r2SCAN+rVV10 predicts that the band of the symmetric N-C stretch of CH3 bonded to N (mixed with the rock of CH3 bonded to N; one mode per cell) at the reacting site after the step SiMe3(NMe2) → SiMe3* + NMe2* on bare (0001) surface of α-Al2O3 (cell area 1.4 nm²) (remark: the product may have lower forms) has a mean internuclear distance r of the bonds taking part in the stretch of 1.445 Å, a Cartesian harmonic force constant k coupling the two atoms along their bond of 20.7 eV/Å² and a contribution of the assigned motion to the band of 48 %. rev-vdW-DF2 predicts that the band of the antisymmetric C-H stretch of CH3 bonded to N (the 2nd highest in wavenumber of 3 such; one mode per cell) at the reacting site after the step O-H* + Mo(NtBu)2(NMe2)2 → O-Mo(NtBu)2(NMe2)* + HNMe2 on α-cristobalite SiO2(101) with a single-silanol density of 4.9 nm⁻² (cell area 1.6 nm²) (remark: the product may have lower forms) has a mean internuclear distance r of the bonds taking part in the stretch of 1.102 Å. r2SCAN+rVV10 gives the band of the C-C stretch of CH3 bonded to C (mixed with the rock of CH3 bonded to C; one mode per cell) at the reacting site after the step N-H* + Hf(NEtMe)4 → N-Hf(NEtMe)3* + HNEtMe on AlN(10-10) with all Al on-top sites singly occupied by NH2 and all N on-top sites by H (cell area 0.9 nm²) (remark: the product may have lower forms) a mean internuclear distance r of the bonds taking part in the stretch of 1.528 Å. HSE06-D3(BJ) predicts that the band of the antisymmetric N-H stretch of weakly hydrogen-bonded NH2 bonded to Si (one mode per cell) at the reacting site after the step N-H* + SiMe3Cl → N-SiMe2Cl* + CH4 on β-Si3N4(0001) with 6.0 NH2 and 6.0 NH per nm² (1.5 nm² cell) (remark: the product may have lower forms) has a mean internuclear distance r of the bonds taking part in the stretch of 1.010 Å. rev-vdW-DF2 gives the band of the Ge-H stretch of GeH bonded to three Si (one mode per cell) at the reacting site before the step H* + H* → H2(g) (at the two atoms of one dimer (Si-H and Ge-H)) on otherwise uncovered (001) face of silicon in its 2×1 reconstruction (cell area 2.4 nm²) a mean internuclear distance r of the bonds taking part in the stretch of 1.554 Å. r2SCAN+rVV10 gives the band of the O-H stretch of hydrogen-bonded OH bonded to two Hf (2 modes per cell) at the reacting site before the step O-H* + SiMe3(NMe2) → O-SiMe3* + HNMe2 on hydroxylated (-111) surface of monoclinic HfO2 with 2.3 terminal OH/nm² and 2.3 bridging OH/nm² (cell area 1.3 nm²) a mean internuclear distance r of the bonds taking part in the stretch of 0.997 Å, a Cartesian harmonic force constant k coupling the two atoms along their bond of 34.0 eV/Å² and a H···O hydrogen bond distance of 1.73 Å. r2SCAN+rVV10 predicts that the band of the C-C stretch of CH3 bonded to C (mixed with the N-C stretch of CH3 bonded to N; rock of CH3 bonded to C; the lower in wavenumber of 2 such; one mode per cell) at the reacting site after the step O-H* + Hf(NEtMe)4 → O-Hf(NEtMe)3* + HNEtMe on Ge(100)-(2×1), with one OH and one H on each dimer, and every OH on the same side of the row (1.3 nm² cell) (remark: the product may have lower forms) has a mean internuclear distance r of the bonds taking part in the stretch of 1.525 Å, a Cartesian harmonic force constant k coupling the two atoms along their bond of 17.5 eV/Å² and a contribution of the assigned motion to the band of 22 %.